Within GAM, Au9Sn [C2/m] is found to have a calculated E_gap of 0.00 eV. Within DFT (LDA), the (11-20) surface of CsNaCd2Sb2 [P-3m1] (7.3 Å film) is found to have a vacuum work function of 3.78 eV.